Computed values

We ran r2SCAN+rVV10 on CrPTeS3 (space group C2/m) and found that its √⟨u²⟩ per Cartesian component for Cr at 298 K is 0.103 Å, its √⟨u²⟩ per Cartesian component for P at 298 K is 0.104 Å, its √⟨u²⟩ per Cartesian component for Te at 298 K is 0.104 Å and its √⟨u²⟩ per Cartesian component for S at 298 K is 0.124 Å.
We ran r2SCAN+U on the magnesium nickel oxide Mg$_3$Ni$_5$O$_8$ (space group R-3m, No. 166) and found that its √⟨u²⟩ per Cartesian component for Mg at 298 K is 0.064 Å, its √⟨u²⟩ per Cartesian component for Ni at 298 K is 0.059 Å and its √⟨u²⟩ per Cartesian component for O at 298 K is 0.065 Å.
When Ca$_6$GeO$_8$ (space group Fm-3m, No. 225) is calculated with r2SCAN, the √⟨u²⟩ per Cartesian component for Ca at 298 K is 0.073 Å, the √⟨u²⟩ per Cartesian component for Ge at 298 K is 0.059 Å and the √⟨u²⟩ per Cartesian component for O at 298 K is 0.074 Å.
When α-SrCr$_2$O$_4$ is calculated with r2SCAN+U, the √⟨u²⟩ per Cartesian component for Sr at 298 K is 0.078 Å, the √⟨u²⟩ per Cartesian component for Cr at 298 K is 0.058 Å and the √⟨u²⟩ per Cartesian component for O at 298 K is 0.070 Å.
We ran r2SCAN on the potassium platinum sulfide K$_2$PtS$_2$ (space group Immm, No. 71) and found that its √⟨u²⟩ per Cartesian component for K at 298 K is 0.135 Å, its √⟨u²⟩ per Cartesian component for Pt at 298 K is 0.091 Å and its √⟨u²⟩ per Cartesian component for S at 298 K is 0.107 Å.
When the indium selenide In$_3$Se$_4$ (space group R-3m, No. 166) is calculated with r2SCAN+rVV10, the √⟨u²⟩ per Cartesian component for In at 298 K is 0.122 Å and the √⟨u²⟩ per Cartesian component for Se at 298 K is 0.114 Å.
We ran r2SCAN on magnesium hafnate (MgHfO$_3$) (space group R3c, No. 161) and found that its √⟨u²⟩ per Cartesian component for Mg at 298 K is 0.072 Å, its √⟨u²⟩ per Cartesian component for Hf at 298 K is 0.056 Å and its √⟨u²⟩ per Cartesian component for O at 298 K is 0.071 Å.
When the magnesium chromium oxide MgCr$_2$O$_6$ (space group Amm2, No. 38) is calculated with r2SCAN+U, the √⟨u²⟩ per Cartesian component for Mg at 298 K is 0.122 Å, the √⟨u²⟩ per Cartesian component for Cr at 298 K is 0.121 Å and the √⟨u²⟩ per Cartesian component for O at 298 K is 0.150 Å.